Computed values

Q: What does DFT-r2SCAN give for NbO [Pm-3m] (+2% biaxial strain in the (110) plane)?
A: The lowest zone-centre optic mode frequency (negative when imaginary) is 101.0 cm^-1.

Q: What does DFT-r2SCAN give for Mg2NiPd [Fm-3m] (on the lattice of Mg2NiCu) (remark: doubtful: the cells may be in different spin or electronic states, so their differences needn't come from the stated change)?
A: The lowest zone-centre optic mode frequency (negative when imaginary) is 142.7 cm^-1.

Q: What does DFT-PBEsol give for CaMnCr<sub>4</sub>Se<sub>8</sub> [F-43m, #216] ([111] axis strained by +1%, remaining dimensions unchanged)?
A: The lowest zone-centre optic mode frequency (negative when imaginary) is 73.92 cm^-1.

Task: estimate the DFT-r2SCAN result for In5GaAs3PSb2 [P1] (+1.2% biaxial strain in the (010) plane).
Answer: lowest zone-centre optic mode frequency (negative when imaginary) 44.23 cm^-1

Task: estimate the PET-OMat-S (machine-learned potential) result for Nb<sub>2</sub>Co [I4/mmm, #139].
Answer: lowest zone-centre optic mode frequency (negative when imaginary) 127.4 cm^-1

Task: estimate the SevenNet-0 (machine-learned potential) result for La2CrMoO8 [C2] (+1% uniaxial strain along [001]).
Answer: lowest zone-centre optic mode frequency (negative when imaginary) 33.84 cm^-1

Task: estimate the MACE-MPA-0 (machine-learned potential) result for Mn3AuN [Pm-3m] (remark: not the ground state).
Answer: lowest zone-centre optic mode frequency (negative when imaginary) 127.4 cm^-1

Task: estimate the DFT-PBEsol result for CoSnCl<sub>5</sub>F [P1, #1] (at a pressure of 1 GPa).
Answer: lowest zone-centre optic mode frequency (negative when imaginary) 81.18 cm^-1

Task: estimate the DFT-PBEsol result for Ga<sub>2</sub>GeS [I-42d, #122].
Answer: lowest zone-centre optic mode frequency (negative when imaginary) 70.93 cm^-1

Task: estimate the DFT-PBEsol result for YNb<sub>2</sub>Ge<sub>2</sub> [I4/mmm, #139] (at the lattice parameters of YV<sub>2</sub>Ge<sub>2</sub>).
Answer: lowest zone-centre optic mode frequency (negative when imaginary) 159.6 cm^-1

Q: What does DFT-PBEsol give for HfCu [Pmma, #51]?
A: The lowest zone-centre optic mode frequency (negative when imaginary) is 67.98 cm^-1.

Task: estimate the PET-OMAD-S+D3(BJ) (machine-learned potential) result for Ga<sub>2</sub>SiTe [I-42d, #122].
Answer: lowest zone-centre optic mode frequency (negative when imaginary) 58.66 cm^-1, orientation-averaged phonon thermal conductivity at 300 K 9.162 W/(m·K), in-plane (⊥ c) lattice thermal conductivity at 300 K 9.486 W/(m·K), c-axis κ<sub>lat</sub> at 300 K 8.516 W/(m·K) and Tr(κ<sub>L</sub>)/3 at 300 K with zero isotopic mass variance 9.441 W/(m·K)

Task: estimate the DFT-r2SCAN result for TaNb<sub>2</sub> [Cmcm, #63].
Answer: lowest zone-centre optic mode frequency (negative when imaginary) 92.14 cm^-1

Q: What does DFT-r2SCAN give for Nb<sub>3</sub>Fe [Fm-3m, #225] (at the lattice parameters of Nb<sub>3</sub>Ru)?
A: The lowest zone-centre optic mode frequency (negative when imaginary) is 187.0 cm^-1.

Task: estimate the DFT-PBEsol result for In2BNAs2 [Cm] (on the lattice of In2BNP2).
Answer: lowest zone-centre optic mode frequency (negative when imaginary) 27.93 cm^-1

Task: estimate the PET-MAD-S 1.6 (machine-learned potential) result for La<sub>2</sub>Y<sub>2</sub>PSbBi<sub>2</sub> [P2/m, #10] ((100) in-plane biaxial strain of +2.4%, no out-of-plane cell relaxation).
Answer: lowest zone-centre optic mode frequency (negative when imaginary) 46.16 cm^-1